With r2SCAN, we obtain for an O atom (bonded to 2 In and 2 Ga; 2.80 Å from the defect) at an O vacancy holding one H (charge +1; as H on metal; the missing O was bonded to 3 In and 1 Ga; nearest metals Ga at 1.9 Å, In at 2.2 Å, In at 2.4 Å, In at 2.6 Å and Zn at 3.3 Å) in reduced-density amorphous InGaZnO4 (ρ = 5.53 g cm⁻³) (remark: not checked against measurements; a learned potential made the glass; includes a lasting rearrangement of the glass; without the cell's charged background, about 0.2 eV higher per unit of positive charge; with the core hole its sign may differ) an initial-state O 1s binding-energy shift (relative to its element's mean in the defect-free film) of 0.54 eV and an initial-state O 1s binding-energy shift (relative to the same atom without the defect) of 0.17 eV.

Calculations on an O atom (bonded to 2 In and 1 Ga; 2.82 Å from the defect) at an O vacancy (charge 0; the missing O was bonded to 1 In and 2 Ga; nearest metals Ga at 1.4 Å, Ga at 2.0 Å, In at 2.1 Å, Ga at 3.4 Å and Ga at 3.4 Å) in amorphous InGaO_x (In/Ga = 1/2) with r2SCAN (remark: not checked against measurements; a learned potential made the glass; with the core hole its sign may differ) yield an initial-state O 1s binding-energy shift (relative to its element's mean in the defect-free film) of -0.21 eV and an initial-state O 1s binding-energy shift (relative to the same atom without the defect) of 0.17 eV.